Computed values

C<sub>23</sub>H<sub>11</sub>F<sub>5</sub>Se<sub>2</sub>S<sub>2</sub> [P-1] was studied in HSE06+D3(BJ), where its volume equals 11.9 Å³ per atom.